1. ordered GeSe₀.₅S₀.₅ (P2₁/m), (0 0 1)-oriented surface, Ge termination above Se, from the bulk band edges: HSE06 electron affinity (EA) 3.48 eV
2. SrZrSe₃ (Pnma), (0 0 1)-oriented surface, Se termination above Sr, from the bulk band edges: r2SCAN+rVV10 electron affinity (EA) 4.43 eV
3. Ba₃Al₁₀GeO₂₀ (C2/m), (0 1 0)-oriented surface, 2 O termination above 2 Al, from the bulk band edges: r2SCAN electron affinity (EA) 2.13 eV
4. La₂Fe₂S₅ (Cmc2₁), (1 0 0)-oriented surface, La₂Fe₂S₅ termination above La₂Fe₂S₅, from the bulk band edges: HSE06 electron affinity (EA) 3.00 eV
5. Cd₂ZnTe₃ (Cc), (1 0 1)-oriented surface, Te termination above Cd₂ZnTe, from the bulk band edges: r2SCAN+rVV10 electron affinity (EA) 4.11 eV
6. cubic KMnF₃, (1 0 0)-oriented surface, KF termination above MnF₂, from the bulk band edges: r2SCAN+U electron affinity (EA) 0.43 eV
7. MgGa₂V₃O₈ (C2/m), (1 1 0)-oriented surface, Ga termination above 3 O, from the bulk band edges: r2SCAN electron affinity (EA) 4.22 eV
8. Tl₂PbGeS₄ (P2₁/c), (3 0 2̄)-oriented surface, S (out of TlPbGeS₃) termination above half a layer of TlS, Tl₀.₅Pb₀.₅Ge₀.₅S₀.₅ (out of TlPbGeS₃), Tl₀.₅Pb₀.₅Ge₀.₅S₂.₅ (out of TlPbGeS₃), half a layer of TlS, TlS, TlPbGeS₂ (out of TlPbGeS₃) and TlPbGeS₃, from the bulk band edges: HSE06 electron affinity (EA) 3.31 eV
9. ordered Mg₀.₅Cd₀.₅Te (Pmc2₁), (1 1 0)-oriented surface, MgCdTe₂ termination above MgCdTe₂, from the bulk band edges: r2SCAN+rVV10 electron affinity (EA) 3.84 eV
10. Ca₂Fe₇O₁₁ (C2/m), (0 0 1)-oriented surface, CaO termination above O and Fe, from the bulk band edges: r2SCAN electron affinity (EA) 2.20 eV
11. SiSeS (C2/m), (001) surface, ending in Se over S, from the bulk band edges: r2SCAN+rVV10 electron affinity (EA) 3.48 eV
12. Ba₂CaTe₃ (P3̄m1), (101̄1)-oriented surface, half a layer of Te termination above Ba, Te and Ca, from the bulk band edges: HSE06 electron affinity (EA) 2.85 eV